1. Fe₂Pd₃CuAl₆(001) surface (No. 123): DFT (r2SCAN) E_surf 1.89 J m⁻²
2. LaAl₂ (No. 131): DFT (r2SCAN) rigidity modulus 44 GPa, Young's modulus of elasticity 107 GPa
3. Ba₃La₂Sb₄ (No. 15): DFT (r2SCAN) cell volume per atom 38.3 A^3/atom
4. BaAl2TeO6 (Pc): DFT (r2SCAN) crystal density 5.17 g/cm3, signed distance to the hull of all other phases (positive above) 170 meV atom⁻¹, cohesive energy 5.39 eV/atom